{"formula": "gaseous Mn(CO)", "case": "name: carbonylmanganese", "xc": "B2GP-PLYP-D3(BJ)//ωB97X-D3(BJ)", "remark": "this method's mean absolute error is over its lab check's limit", "adiabatic ionization energy [eV]": 6.83}
{"formula": "gaseous CHFBrI", "case": "name: bromofluoroiodomethane", "xc": "B2GP-PLYP-D3(BJ)//ωB97X-D3(BJ)", "remark": "not checked against measurements", "adiabatic IP (cation undergoes rearrangement) [eV]": 9.63, "vertical electron affinity [eV]": 0.05, "adiabatic electron affinity EA_ad (anion fragments into a weakly bound complex) [eV]": 1.30, "E(neutral) − E(anion) at the optimised anion geometry (weakly bound fragments) [eV]": 3.37}
{"formula": "gaseous Fe(CO)3", "case": "name: tricarbonyliron", "xc": "B2GP-PLYP-D3(BJ)//ωB97X-D3(BJ)", "remark": "this method's mean absolute error is over its lab check's limit; spin-contaminated", "adiabatic ionization energy [eV]": 7.31}
{"formula": "gaseous Hf(vinyl)3", "case": "name: trivinylhafnium", "xc": "ωB97M-V//ωB97X-D3(BJ)", "remark": "not checked against measurements", "adiabatic ionization energy [eV]": 5.60}
{"formula": "gaseous C7H6 (SMILES [CH]c1ccccc1)", "xc": "ωB97M-V//ωB97X-D3(BJ)", "remark": "not checked against measurements; a ground state's spin is unsure", "adiabatic ionization energy [eV]": 7.38}
{"formula": "gaseous NHCl2", "case": "name: dichloroamine", "xc": "B2GP-PLYP-D3(BJ)//ωB97X-D3(BJ)", "remark": "not checked against measurements", "adiabatic ionization energy [eV]": 9.48, "adiabatic electron affinity EA_ad (anion fragments into a weakly bound complex) [eV]": 2.32, "E(neutral) − E(anion) at the optimised anion geometry (weakly bound fragments) [eV]": 4.29}
{"formula": "gaseous ZrF2Cl2", "case": "name: dichlorodifluorozirconium", "xc": "r2SCAN-D4//ωB97X-D3(BJ)", "remark": "not checked against measurements", "adiabatic ionization energy [eV]": 11.20, "vertical electron affinity [eV]": 0.26, "adiabatic electron affinity (AEA) [eV]": 1.12, "anion vertical electron detachment energy (VEDE) [eV]": 2.05}
{"formula": "gaseous Mn(CO)2", "case": "name: dicarbonylmanganese", "xc": "PBE0-D3(BJ)//ωB97X-D3(BJ)", "adiabatic ionization energy [eV]": 6.65}